Relaxed structures from a DFT study of these cases:
- a parallel bilayer of GaSe-type InS in AbbA BccB stacking; sites lettered from the bottom, anions in capitals
- a parallel bilayer of GaSe-type InS midway between AbbA BccB and AbbA CaaC stacking; sites lettered from the bottom, anions in capitals
- a parallel bilayer of GaSe-type InS in AbbA AbbA stacking; sites lettered from the bottom, anions in capitals
- a parallel bilayer of GaSe-type InS sliding from AbbA BccB to AbbA CaaC stacking; sites lettered from the bottom, anions in capitals
- a parallel bilayer of GaSe-type InS with its upper layer shifted 1/6 of the cell's long diagonal from AbbA AbbA stacking; sites lettered from the bottom, anions in capitals
- a parallel bilayer of GaSe-type InS with its upper layer shifted 5/12 of the cell's long diagonal from AbbA AbbA stacking; sites lettered from the bottom, anions in capitals

They can include metastable forms, forms that only their symmetry keeps from distorting, and reference structures, such as a clean host or a free molecule. Many lattices were held, and may come from another functional.

A free-standing sheet (4 In and 4 S atoms), relaxed in r2SCAN+rVV10:
8
Lattice="3.3392 -1.9279 0 3.3392 1.9279 0 0 0 28" pbc="T T F"
S 0 0 6.957
In 2.226 0 8.14
In 2.226 0 10.932
S 0 0 12.116
S 0 0 15.884
In 2.226 0 17.068
In 2.226 0 19.86
S 0 0 21.043

A free-standing sheet (4 In and 4 S atoms), relaxed in r2SCAN+rVV10 with the layers' lateral shift held:
8
Lattice="3.3392 -1.9279 0 3.3392 1.9279 0 0 0 28" pbc="T T F"
S 0.023 0 7.121
In 2.25 0 8.304
In 2.205 0 11.096
S 6.653 0 12.279
S 1.137 0 15.721
In 3.358 0 16.904
In 3.318 0 19.696
S 1.092 0 20.879

A free-standing sheet (4 In and 4 S atoms), relaxed in r2SCAN+rVV10:
8
Lattice="3.3392 -1.9279 0 3.3392 1.9279 0 0 0 28" pbc="T T F"
S 0 0 7.341
In 2.226 0 8.524
In 2.226 0 11.316
S 0 0 12.497
S 2.226 0 15.503
In 4.452 0 16.684
In 4.452 0 19.476
S 2.226 0 20.659

A free-standing sheet (4 In and 4 S atoms), relaxed in r2SCAN+rVV10 with the layers' lateral shift held:
8
Lattice="3.3392 -1.9279 0 3.3392 1.9279 0 0 0 28" pbc="T T F"
S 6.665 0 7.3
In 2.212 0 8.483
In 2.24 0 11.275
S 0.014 0 12.457
S 2.772 0 15.543
In 5.002 0 16.725
In 5.018 0 19.517
S 2.792 0 20.7

A free-standing sheet (4 In and 4 S atoms), relaxed in r2SCAN+rVV10 with the layers' lateral shift held:
8
Lattice="3.3392 -1.9279 0 3.3392 1.9279 0 0 0 28" pbc="T T F"
S 6.675 0 7.266
In 2.223 0 8.449
In 2.231 0 11.241
S 0.002 0 12.423
S 3.341 0 15.577
In 5.57 0 16.759
In 5.562 0 19.551
S 3.336 0 20.734

A free-standing sheet (2 In and 2 S atoms), relaxed in r2SCAN+rVV10:
4
Lattice="3.3392 -1.9279 0 3.3392 1.9279 0 0 0 28" pbc="T T F"
S 0 0 11.421
In 2.226 0 12.604
In 2.226 0 15.396
S 0 0 16.579

A free-standing sheet (2 In and 2 S atoms), relaxed in r2SCAN+rVV10:
4
Lattice="3.3159 -1.9279 0 3.3159 1.9279 0 0 0 20" pbc="T T F"
S 6.629 0 7.413
In 2.214 0 8.604
In 2.214 0 11.396
S 6.629 0 12.587

A free-standing sheet (2 In and 2 S atoms), relaxed in r2SCAN+rVV10:
4
Lattice="3.3626 -1.9279 0 3.3626 1.9279 0 0 0 20" pbc="T T F"
S 0.003 0 7.428
In 2.239 0 8.604
In 2.239 0 11.396
S 0.003 0 12.572

A free-standing sheet (4 In and 4 S atoms), relaxed in rev-vdW-DF2:
8
Lattice="3.3601 -1.94 0 3.3601 1.94 0 0 0 28" pbc="T T F"
S 0 0 6.949
In 2.24 0 8.148
In 2.24 0 10.954
S 0 0 12.155
S 0 0 15.845
In 2.24 0 17.046
In 2.24 0 19.852
S 0 0 21.051

A free-standing sheet (4 In and 4 S atoms), relaxed in rev-vdW-DF2 with the layers' lateral shift held:
8
Lattice="3.3601 -1.94 0 3.3601 1.94 0 0 0 28" pbc="T T F"
S 0.025 0 7.112
In 2.265 0 8.311
In 2.217 0 11.116
S 6.693 0 12.317
S 1.145 0 15.683
In 3.379 0 16.884
In 3.338 0 19.689
S 1.098 0 20.888

A free-standing sheet (4 In and 4 S atoms), relaxed in rev-vdW-DF2:
8
Lattice="3.3601 -1.94 0 3.3601 1.94 0 0 0 28" pbc="T T F"
S 0 0 7.328
In 2.24 0 8.527
In 2.24 0 11.332
S 0 0 12.532
S 2.24 0 15.469
In 4.48 0 16.668
In 4.48 0 19.473
S 2.24 0 20.672

A free-standing sheet (4 In and 4 S atoms), relaxed in rev-vdW-DF2 with the layers' lateral shift held:
8
Lattice="3.3601 -1.94 0 3.3601 1.94 0 0 0 28" pbc="T T F"
S 6.706 0 7.298
In 2.226 0 8.498
In 2.254 0 11.302
S 0.014 0 12.501
S 2.789 0 15.499
In 5.034 0 16.698
In 5.049 0 19.502
S 2.809 0 20.702

A free-standing sheet (4 In and 4 S atoms), relaxed in rev-vdW-DF2 with the layers' lateral shift held:
8
Lattice="3.3601 -1.94 0 3.3601 1.94 0 0 0 28" pbc="T T F"
S 6.717 0 7.257
In 2.236 0 8.456
In 2.245 0 11.261
S 0.002 0 12.461
S 3.362 0 15.539
In 5.605 0 16.739
In 5.597 0 19.544
S 3.357 0 20.743

A free-standing sheet (2 In and 2 S atoms), relaxed in rev-vdW-DF2:
4
Lattice="3.3601 -1.94 0 3.3601 1.94 0 0 0 28" pbc="T T F"
S 0 0 11.399
In 2.24 0 12.598
In 2.24 0 15.402
S 0 0 16.601

A free-standing sheet (2 In and 2 S atoms), relaxed in rev-vdW-DF2:
4
Lattice="3.3366 -1.94 0 3.3366 1.94 0 0 0 20" pbc="T T F"
S 6.67 0 7.391
In 2.227 0 8.598
In 2.227 0 11.402
S 6.67 0 12.609

A free-standing sheet (2 In and 2 S atoms), relaxed in rev-vdW-DF2:
4
Lattice="3.3836 -1.94 0 3.3836 1.94 0 0 0 20" pbc="T T F"
S 0.003 0 7.406
In 2.253 0 8.598
In 2.253 0 11.402
S 0.003 0 12.594

A free-standing sheet (4 In and 4 S atoms), relaxed in optB86b-vdW:
8
Lattice="3.3499 -1.9341 0 3.3499 1.9341 0 0 0 28" pbc="T T F"
S 0 0 6.952
In 2.233 0 8.156
In 2.233 0 10.956
S 0 0 12.163
S 0 0 15.837
In 2.233 0 17.044
In 2.233 0 19.844
S 0 0 21.048

A free-standing sheet (4 In and 4 S atoms), relaxed in optB86b-vdW with the layers' lateral shift held:
8
Lattice="3.3499 -1.9341 0 3.3499 1.9341 0 0 0 28" pbc="T T F"
S 0.027 0 7.11
In 2.261 0 8.314
In 2.208 0 11.114
S 6.67 0 12.32
S 1.144 0 15.68
In 3.372 0 16.886
In 3.325 0 19.686
S 1.092 0 20.89

A free-standing sheet (4 In and 4 S atoms), relaxed in optB86b-vdW:
8
Lattice="3.3499 -1.9341 0 3.3499 1.9341 0 0 0 28" pbc="T T F"
S 0 0 7.323
In 2.233 0 8.528
In 2.233 0 11.327
S 0 0 12.532
S 2.233 0 15.469
In 4.467 0 16.672
In 4.467 0 19.472
S 2.233 0 20.677

A free-standing sheet (4 In and 4 S atoms), relaxed in optB86b-vdW with the layers' lateral shift held:
8
Lattice="3.3499 -1.9341 0 3.3499 1.9341 0 0 0 28" pbc="T T F"
S 6.685 0 7.294
In 2.218 0 8.499
In 2.248 0 11.298
S 0.015 0 12.502
S 2.78 0 15.498
In 5.018 0 16.702
In 5.034 0 19.501
S 2.801 0 20.706

A free-standing sheet (4 In and 4 S atoms), relaxed in optB86b-vdW with the layers' lateral shift held:
8
Lattice="3.3499 -1.9341 0 3.3499 1.9341 0 0 0 28" pbc="T T F"
S 6.696 0 7.251
In 2.229 0 8.456
In 2.239 0 11.256
S 0.002 0 12.461
S 3.352 0 15.539
In 5.589 0 16.744
In 5.579 0 19.544
S 3.346 0 20.749

A free-standing sheet (2 In and 2 S atoms), relaxed in optB86b-vdW:
4
Lattice="3.3499 -1.9341 0 3.3499 1.9341 0 0 0 28" pbc="T T F"
S 0 0 11.396
In 2.233 0 12.601
In 2.233 0 15.399
S 0 0 16.604

A free-standing sheet (2 In and 2 S atoms), relaxed in optB86b-vdW:
4
Lattice="3.3265 -1.9341 0 3.3265 1.9341 0 0 0 20" pbc="T T F"
S 6.65 0 7.389
In 2.221 0 8.601
In 2.221 0 11.399
S 6.65 0 12.611

A free-standing sheet (2 In and 2 S atoms), relaxed in optB86b-vdW:
4
Lattice="3.3734 -1.9341 0 3.3734 1.9341 0 0 0 20" pbc="T T F"
S 0.003 0 7.404
In 2.246 0 8.6
In 2.246 0 11.4
S 0.003 0 12.596

A free-standing sheet (2 In and 2 S atoms), relaxed in LDA with the lattice free:
4
Lattice="3.2943 -1.902 0 3.2943 1.902 0 0 0 20" pbc="T T F"
S 0 0 7.44
In 2.196 0 8.628
In 2.196 0 11.372
S 0 0 12.56

A free-standing sheet (4 In and 4 S atoms), relaxed in LDA:
8
Lattice="3.2943 -1.902 0 3.2943 1.902 0 0 0 28" pbc="T T F"
S 0 0 7.073
In 2.196 0 8.26
In 2.196 0 11.005
S 0 0 12.196
S 0 0 15.804
In 2.196 0 16.995
In 2.196 0 19.74
S 0 0 20.927

A free-standing sheet (4 In and 4 S atoms), relaxed in LDA with the layers' lateral shift held:
8
Lattice="3.2943 -1.902 0 3.2943 1.902 0 0 0 28" pbc="T T F"
S 0.021 0 7.233
In 2.218 0 8.42
In 2.176 0 11.166
S 6.566 0 12.356
S 1.119 0 15.644
In 3.311 0 16.834
In 3.276 0 19.58
S 1.08 0 20.767

A free-standing sheet (4 In and 4 S atoms), relaxed in LDA:
8
Lattice="3.2943 -1.902 0 3.2943 1.902 0 0 0 28" pbc="T T F"
S 0 0 7.478
In 2.196 0 8.666
In 2.196 0 11.411
S 0 0 12.6
S 2.196 0 15.4
In 4.392 0 16.589
In 4.392 0 19.334
S 2.196 0 20.522

A free-standing sheet (4 In and 4 S atoms), relaxed in LDA with the layers' lateral shift held:
8
Lattice="3.2943 -1.902 0 3.2943 1.902 0 0 0 28" pbc="T T F"
S 6.572 0 7.438
In 2.179 0 8.625
In 2.214 0 11.371
S 0.017 0 12.561
S 2.734 0 15.439
In 4.935 0 16.628
In 4.951 0 19.375
S 2.754 0 20.563

A free-standing sheet (4 In and 4 S atoms), relaxed in LDA with the layers' lateral shift held:
8
Lattice="3.2943 -1.902 0 3.2943 1.902 0 0 0 28" pbc="T T F"
S 6.584 0 7.399
In 2.191 0 8.587
In 2.203 0 11.333
S 0.003 0 12.523
S 3.298 0 15.477
In 5.497 0 16.667
In 5.486 0 19.413
S 3.29 0 20.601

A free-standing sheet (2 In and 2 S atoms), relaxed in LDA:
4
Lattice="3.2943 -1.902 0 3.2943 1.902 0 0 0 28" pbc="T T F"
S 0 0 11.44
In 2.196 0 12.628
In 2.196 0 15.372
S 0 0 16.56

A free-standing sheet (2 In and 2 S atoms), relaxed in LDA:
4
Lattice="3.2713 -1.902 0 3.2713 1.902 0 0 0 20" pbc="T T F"
S 6.54 0 7.433
In 2.184 0 8.628
In 2.184 0 11.372
S 6.54 0 12.567

A free-standing sheet (2 In and 2 S atoms), relaxed in LDA:
4
Lattice="3.3174 -1.902 0 3.3174 1.902 0 0 0 20" pbc="T T F"
S 0.003 0 7.448
In 2.209 0 8.627
In 2.209 0 11.373
S 0.003 0 12.552

A free-standing sheet (4 In and 4 S atoms), relaxed in r2SCAN+rVV10 with the layers' lateral shift held:
8
Lattice="3.3392 -1.9279 0 3.3392 1.9279 0 0 0 28" pbc="T T F"
S 3.337 1.902 7.211
In 2.224 -0.026 8.395
In 2.23 0.023 11.187
S 3.341 -1.9 12.369
S 3.341 0.454 15.631
In 5.569 0.459 16.813
In 5.563 0.508 19.605
S 3.337 0.508 20.789
